Simulation summary

r2SCAN meta-GGA predicts that C (space group Fd-3m) has a computed band gap of 4.27 eV. In the lab, it shows a band gap of 5.3 eV (diamond, 300 K). DFT (PBEsol) predicts that cadmium telluride (CdTe) (space group #225) (at the lattice parameters of SnTe) has a computed band gap of 0.00 eV. When unstrained CdTe (zincblende, F-43m) is measured, the band gap is 1.43 eV (298 K).